Computed values

[PBEsol on HSE06 geometries] silicon-I, pair made of a N interstitial defect and a substitutional Sb atom, charge +1, spin 1/2, about Cs symmetry, nucleus: Si with 4 Si at 2.36 to 2.37 Å, 9.54 Å from the atom with the most spin (remark: sensitive to the k-mesh): N↑ − N↓ in the atom's Voronoi cell = 0.012 electrons
[r²SCAN on HSE06 geometries] 4H-SiC [P63mc], Mg on Si's site next to interstitial H, 4H polytype, charge 0, spin 1/2, on the quasi-cubic site of Si, about C1 symmetry, nucleus: C with 3 Si at 1.82 to 1.84 Å and 1 Mg at 2.06 Å, 3.5 Å from the atom with the most spin: N↑ − N↓ in the atom's Voronoi cell = 0.123 electrons
[PBEsol on HSE06 geometries] zinc-blende Si₀.₅Ge₀.₅ [No. 216], vacant Ge site, an ordered alloy, charge -1, spin 1/2, about Cs symmetry, nucleus: Si with 4 Ge at 2.40 to 2.43 Å, 4.14 Å from the atom with the most spin (remark: a lower, rearranged state exists; the state is in doubt; the ground state is unsure): N↑ − N↓ in the atom's Voronoi cell = 0.033 electrons
[r²SCAN on HSE06 geometries] monoclinic hafnium oxide [No. 14], O self-interstitial, charge +1, spin 1/2, about C1 symmetry, nucleus: Hf with 8 O at 2.04 to 2.77 Å, 2.77 Å from the atom with the most spin: N↑ − N↓ in the atom's Voronoi cell = -0.002 electrons
[r²SCAN on HSE06 geometries] beta-silicon nitride, N self-interstitial, charge 0, spin 1/2, about Cs symmetry, nucleus: N with 1 N at 1.31 Å and 2 Si at 1.70 to 1.75 Å, part of the defect, 1.31 Å from the atom with the most spin: N↑ − N↓ in the atom's Voronoi cell = 0.377 electrons
[r²SCAN on HSE06 geometries] ordered Hf₀.₅Zr₀.₅O₂ [No. 7], Cu dopant on a Hf site, polar orthorhombic phase, Hf and Zr in alternate (001) planes, charge -2, spin 1/2, about C1 symmetry, nucleus: O with 1 Cu at 1.99 Å, 1 Hf at 2.08 Å and 1 Zr at 2.09 Å, 1.99 Å from the atom with the most spin, mean of 2 alike: N↑ − N↓ in the atom's Voronoi cell = 0.080 electrons
[PBEsol on HSE06 geometries] α-quartz silica, Sc dopant on a Si site, charge +1, spin 1, about C1 symmetry, nucleus: Sc with 5 O at 1.85 to 2.32 Å, part of the defect, 3.27 Å from the atom with the most spin (remark: a lower, rearranged state exists): N↑ − N↓ in the atom's Voronoi cell = -0.013 electrons